When V_O + 1H defect complex in a-InGaZnO$_4$ (270 K/ps quench) (site mean) is calculated with HSE06 (relaxed in HSE06) (remark: a learned potential made the glass; not checked against measurements), the ΔE per H for filling the vacancy from H$_2$(g), q = 0 (empty) → +1 (filled), E$_F$ = E$_{CBM}$ (negative = favorable) is -0.35 eV and the ΔE per H for filling the vacancy from H$_2$(g), q = +2 (empty) → +1 (filled), E$_F$ = E$_{CBM}$ (negative = favorable) is -0.62 eV.
When a single H substituting for one O in amorphous In–Ga oxide of composition In:Ga = 2:1 (3 sites averaged, 4 In around the site) is calculated with HSE (remark: a learned potential made the glass; not checked against measurements), the ΔE per H for filling the vacancy from H$_2$(g), q = 0 (empty) → +1 (filled), E$_F$ = E$_{CBM}$ (negative = favorable) is -0.50 eV.
When an O vacancy occupied by two H in amorphous In-Ga-Zn oxide with In:Ga:Zn = 1:4:1 (site mean) is calculated with HSE06 (relaxed in HSE06) (remark: a learned potential made the glass; not checked against measurements), the ΔE per H for filling the vacancy from H$_2$(g), q = 0 (empty) → 0 (filled), E$_F$ = E$_{CBM}$ (negative = favorable) is 0.16 eV and the ΔE per H for filling the vacancy from H$_2$(g), q = +2 (empty) → 0 (filled), E$_F$ = E$_{CBM}$ (negative = favorable) is -0.14 eV.
We ran HSE06 (relaxed in HSE06) on substitutional hydrogen on an oxygen site, H_O, in amorphous indium gallium zinc oxide (In:Ga:Zn = 2:1:3) (site mean) (remark: a learned potential made the glass; not checked against measurements) and found that its ΔE per H for filling the vacancy from H$_2$(g), q = 0 (empty) → +1 (filled), E$_F$ = E$_{CBM}$ (negative = favorable) is -0.45 eV and its ΔE per H for filling the vacancy from H$_2$(g), q = +2 (empty) → +1 (filled), E$_F$ = E$_{CBM}$ (negative = favorable) is -0.43 eV.
We ran HISS on a single H substituting for one O in amorphous Ga–Zn oxide of composition Ga:Zn = 5:1 (site mean) (remark: a learned potential made the glass; not checked against measurements) and found that its ΔE per H for filling the vacancy from H$_2$(g), q = 0 (empty) → +1 (filled), E$_F$ = E$_{CBM}$ (negative = favorable) is 0.70 eV and its ΔE per H for filling the vacancy from H$_2$(g), q = +2 (empty) → +1 (filled), E$_F$ = E$_{CBM}$ (negative = favorable) is -1.56 eV.
When an O vacancy holding two H in amorphous In-Ga-Zn oxide (In:Ga:Zn = 3:2:1) (mean over sites) is calculated with HISS (remark: a learned potential made the glass; not checked against measurements), the ΔE per H for filling the vacancy from H$_2$(g), q = 0 (empty) → 0 (filled), E$_F$ = E$_{CBM}$ (negative = favorable) is 0.02 eV and the ΔE per H for filling the vacancy from H$_2$(g), q = +2 (empty) → 0 (filled), E$_F$ = E$_{CBM}$ (negative = favorable) is -0.20 eV.
We ran HISS on a single H substituting for one O in amorphous Ga–Zn oxide of composition Ga:Zn = 2:1 (site mean) (remark: a learned potential made the glass; not checked against measurements) and found that its ΔE per H for filling the vacancy from H$_2$(g), q = 0 (empty) → +1 (filled), E$_F$ = E$_{CBM}$ (negative = favorable) is 0.36 eV and its ΔE per H for filling the vacancy from H$_2$(g), q = +2 (empty) → +1 (filled), E$_F$ = E$_{CBM}$ (negative = favorable) is -1.37 eV.
When substitutional hydrogen on an oxygen site, H_O, in amorphous indium gallium zinc oxide (In:Ga:Zn = 1:2:1) (site mean) is calculated with HSE (remark: a learned potential made the glass; not checked against measurements), the ΔE per H for filling the vacancy from H$_2$(g), q = 0 (empty) → +1 (filled), E$_F$ = E$_{CBM}$ (negative = favorable) is -0.28 eV and the ΔE per H for filling the vacancy from H$_2$(g), q = +2 (empty) → +1 (filled), E$_F$ = E$_{CBM}$ (negative = favorable) is -0.72 eV.
When a single H substituting for one O in amorphous Ga–Zn oxide of composition Ga:Zn = 1:1 (averaged over 5 sites with neighbourhood 1 Ga + 3 Zn) is calculated with HSE (remark: a learned potential made the glass; not checked against measurements), the ΔE per H for filling the vacancy from H$_2$(g), q = 0 (empty) → +1 (filled), E$_F$ = E$_{CBM}$ (negative = favorable) is -0.08 eV.
When substitutional hydrogen on an oxygen site, H_O, in amorphous indium gallium zinc oxide (In:Ga:Zn = 4:1:1) (averaged over 3 sites with neighbourhood 3 In + 1 Ga) is calculated with HSE (remark: a learned potential made the glass; not checked against measurements), the ΔE per H for filling the vacancy from H$_2$(g), q = +2 (empty) → +1 (filled), E$_F$ = E$_{CBM}$ (negative = favorable) is 0.03 eV.
We ran r²SCAN on substitutional hydrogen on an oxygen site, H_O, in amorphous indium gallium zinc oxide (In:Ga:Zn = 3:1:2) (site mean) (remark: a learned potential made the glass; not checked against measurements) and found that its ΔE per H for filling the vacancy from H$_2$(g), q = 0 (empty) → +1 (filled), E$_F$ = E$_{CBM}$ (negative = favorable) is -0.77 eV and its ΔE per H for filling the vacancy from H$_2$(g), q = +2 (empty) → +1 (filled), E$_F$ = E$_{CBM}$ (negative = favorable) is -0.04 eV.
When an O vacancy holding two H in amorphous In-Ga oxide (In:Ga = 1:2) (mean over sites) is calculated with HISS (remark: a learned potential made the glass; not checked against measurements), the ΔE per H for filling the vacancy from H$_2$(g), q = 0 (empty) → 0 (filled), E$_F$ = E$_{CBM}$ (negative = favorable) is 0.00 eV and the ΔE per H for filling the vacancy from H$_2$(g), q = +2 (empty) → 0 (filled), E$_F$ = E$_{CBM}$ (negative = favorable) is -0.40 eV.
When H_O (one H on an O site) in amorphous Ga$_2$O$_3$ (site mean) is calculated with HISS (remark: a learned potential made the glass; not checked against measurements), the ΔE per H for filling the vacancy from H$_2$(g), q = 0 (empty) → +1 (filled), E$_F$ = E$_{CBM}$ (negative = favorable) is 0.55 eV and the ΔE per H for filling the vacancy from H$_2$(g), q = +2 (empty) → +1 (filled), E$_F$ = E$_{CBM}$ (negative = favorable) is -1.71 eV.
We ran HSE on a single H substituting for one O in amorphous In–Ga oxide of composition In:Ga = 1:1 (averaged over 6 sites with neighbourhood 1 In + 2 Ga) (remark: a learned potential made the glass; not checked against measurements) and found that its ΔE per H for filling the vacancy from H$_2$(g), q = +2 (empty) → +1 (filled), E$_F$ = E$_{CBM}$ (negative = favorable) is -0.03 eV.
We ran DD-PBE0 on a single H substituting for one O in amorphous In–Ga oxide of composition In:Ga = 3:1 (site mean) (remark: a learned potential made the glass; not checked against measurements) and found that its ΔE per H for filling the vacancy from H$_2$(g), q = 0 (empty) → +1 (filled), E$_F$ = E$_{CBM}$ (negative = favorable) is -0.24 eV and its ΔE per H for filling the vacancy from H$_2$(g), q = +2 (empty) → +1 (filled), E$_F$ = E$_{CBM}$ (negative = favorable) is -0.31 eV.
When an O vacancy holding one H in amorphous In-Ga-Zn oxide (In:Ga:Zn = 3:1:1) (mean over 3 sites with 3 In around the site) is calculated with HSE (remark: a learned potential made the glass; not checked against measurements), the ΔE per H for filling the vacancy from H$_2$(g), q = 0 (empty) → +1 (filled), E$_F$ = E$_{CBM}$ (negative = favorable) is -0.20 eV and the ΔE per H for filling the vacancy from H$_2$(g), q = +2 (empty) → +1 (filled), E$_F$ = E$_{CBM}$ (negative = favorable) is -0.22 eV.